compound & system & method & remark & d_min(O–Y) [angstrom] & largest bond length d(O–Y) [angstrom] & O–Mo(ads) bond length [angstrom] \\
\hline
OH-terminated bixbyite Y₂O₃(111) with a bridging OH density of 3.1 nm⁻² & surface O atom (bonded to 3 Y, and to Mo of the adsorbate; 0.8 Å below the adsorbate-free surface's top heavy atom) beside reacted MoO2Cl2 (split into ClMoO2 (on O and Y) and Cl (on Y)), adsorbate coverage of 0.52 per nm² & r²SCAN+rVV10 & other products may be lower & 2.24 & 2.61 & 1.94 \\